DFT results

(Mg, Ti)-codoped w-GaN with Mg on 12.5% and Ti on 12.5% of cation sites, zero stress, one Ga36Mg6Ti6N48 special quasirandom structure (SQS) by DFT-PBEsol (remark: the same calculation in r2SCAN+rVV10 missed its lab check) => optical permittivity perpendicular to c 6.21, optical permittivity along c 6.54
wurtzite AlN with In on 4.17% of the cation sites and Gd on 4.17% of the cation sites, stress-free, one quasi-random Al44In2Gd2N48 cell by r2SCAN+rVV10 (remark: this method missed its lab check) => optical permittivity perpendicular to c 4.46, optical permittivity along c 4.63
(Li, Al)-codoped w-ZnO with Li on 4.17% and Al on 4.17% of cation sites, zero stress, one Zn44Li2Al2O48 special quasirandom structure (SQS) by r2SCAN+rVV10 (remark: this method missed its lab check) => optical permittivity perpendicular to c 4.17, optical permittivity along c 4.23
wurtzite-type Al0.67Sc0.33N with lanthanum substituted on 8.33% of the cation sites, (0001) film, in-plane biaxial strain +1%, a single quasi-random Al28Sc16La4N48 configuration by DFT-r2SCAN (remark: the same calculation in r2SCAN+rVV10 missed its lab check) => optical permittivity perpendicular to c 5.44, optical permittivity along c 5.58
(Ca, Ti)-codoped w-AlN with Ca on 8.33% and Ti on 8.33% of cation sites, zero stress, one Al40Ca4Ti4N48 special quasirandom structure (SQS) by DFT-HSE06 (remark: the same calculation in r2SCAN+rVV10 missed its lab check) => optical permittivity perpendicular to c 4.53, optical permittivity along c 4.78
AlN (wurtzite), Y content 8.33% of all cation sites, adjacent basal planes filled in turn by Y, no applied stress or strain, modeled with an Al44Y4N48 cell by DFT (LDA) (remark: the same calculation in r2SCAN+rVV10 missed its lab check) => optical permittivity perpendicular to c 4.85, optical permittivity along c 4.93
(Zn, Zr)-codoped w-AlN with Zn on 8.33% and Zr on 8.33% of cation sites, (0001) film, in-plane biaxial strain -2%, a single quasi-random Al40Zn4Zr4N48 configuration by DFT-r2SCAN (remark: the same calculation in r2SCAN+rVV10 missed its lab check) => optical permittivity perpendicular to c 4.66, optical permittivity along c 4.97
wurtzite-type AlN, (0001)-oriented film, -2% biaxial strain by r2SCAN+rVV10 (remark: this method missed its lab check) => optical permittivity perpendicular to c 4.14, optical permittivity along c 4.38